Simulation summary

Formula & Space group & System & Theory & Result \\
\hline
Sc8C3O & R-3m & neutral C interstitial, 48-atom cell & SOGGA & average DOS within approximately ±0.4 eV of the Fermi level 0.671 states/eV per atom \\
Fe7Co & I4/mmm & - & r2SCAN meta-GGA & average DOS within approximately ±0.4 eV of the Fermi level 0.620 states/eV per atom; spin polarization near the Fermi level -54.72 %; maximum spin magnetic moment on a single atom 2.812 Bohr magnetons \\
ZrIrGa2 & Cmcm & - & TM & average DOS within approximately ±0.4 eV of the Fermi level 0.470 states/eV per atom \\
Pt8Sb & C2/m & - & AM05 & average DOS within approximately ±0.4 eV of the Fermi level 0.957 states/eV per atom \\
CaScZn4 & F-43m & - & vdW-DF & average DOS within approximately ±0.4 eV of the Fermi level 0.551 states/eV per atom \\
Au8Cu3 & C2/m & neutral Cu vacancy (next to 12 Au), 33-atom cell & rev-vdW-DF2 & average DOS within approximately ±0.4 eV of the Fermi level 0.306 states/eV per atom \\
Zr2Ta3C5 & I4/mmm & - & BEEF-vdW & average DOS within approximately ±0.4 eV of the Fermi level 0.287 states/eV per atom \\
Sc4ZrCu & P4/mmm & V_Sc[0] (12-fold site), periodic cell with 24 atoms & HSE06 hybrid DFT & average DOS within approximately ±0.4 eV of the Fermi level 0.819 states/eV per atom \\
ZrCoHg & P-62m & - & OFR2 & average DOS within approximately ±0.4 eV of the Fermi level 0.952 states/eV per atom; spin polarization near the Fermi level -13.30 % \\
Zr3V2Ge3 & P63/mcm & - & HSE06 hybrid DFT & average DOS within approximately ±0.4 eV of the Fermi level 0.437 states/eV per atom \\
ZrSnS3Te & P3m1 & Li_i[0], periodic cell with 24 atoms & r2SCAN meta-GGA & average DOS within approximately ±0.4 eV of the Fermi level 0.246 states/eV per atom \\
NbNiSn & P63/mmc & V_Sn[0], periodic cell with 36 atoms & HISS & average DOS within approximately ±0.4 eV of the Fermi level 0.416 states/eV per atom \\
La2Rh3Ni & R-3m & Ag_Rh, substituted fraction x = 1/12 & HISS & average DOS within approximately ±0.4 eV of the Fermi level 0.475 states/eV per atom \\
BaCaMgAu2 & I-4m2 & neutral Ca vacancy, 25-atom cell & HISS & average DOS within approximately ±0.4 eV of the Fermi level 0.485 states/eV per atom \\
Sr2Pt3InGe4 & P-4m2 & Pt_Ge[0] (site 2 of 3), periodic cell with 30 atoms & AM05 & average DOS within approximately ±0.4 eV of the Fermi level 0.424 states/eV per atom \\
Nb2Rh9Zn & P4/mmm & Zn_Nb[0], periodic cell with 48 atoms & DFT (PBEsol) & average DOS within approximately ±0.4 eV of the Fermi level 0.897 states/eV per atom \\
In3AlN3As & P3m1 & S_As, substituted fraction x = 1/4 & MS1 & average DOS within approximately ±0.4 eV of the Fermi level 0.049 states/eV per atom \\
Sr4Bi2Sb & I-42d & Sn substituting for Sb, 1 in 4 & r2SCAN+SOC & average DOS within approximately ±0.4 eV of the Fermi level 0.605 states/eV per atom \\
ZrTi3N & Pm-3m & Zr_Ti[0], periodic cell with 40 atoms & HSE06 hybrid DFT & average DOS within approximately ±0.4 eV of the Fermi level 0.731 states/eV per atom \\
CaCuAl & I4/mmm & Al_i[0], periodic cell with 30 atoms & DFT-LDA & average DOS within approximately ±0.4 eV of the Fermi level 0.391 states/eV per atom \\
CaPt4Si2 & P42/mnm & neutral Si interstitial, 28-atom cell & DFT (PBEsol) & average DOS within approximately ±0.4 eV of the Fermi level 0.360 states/eV per atom \\
Hf6PtTe2 & P31m & V_Te[0], periodic cell with 27 atoms & OFR2 & average DOS within approximately ±0.4 eV of the Fermi level 0.724 states/eV per atom \\
MgPtNiAl & F-43m & - & v2-sregTM & average DOS within approximately ±0.4 eV of the Fermi level 0.503 states/eV per atom \\
Ti2In5 & P4/mbm & Zr substituting for Ti, 12.5% Zr & SCAN+rVV10 & average DOS within approximately ±0.4 eV of the Fermi level 0.611 states/eV per atom \\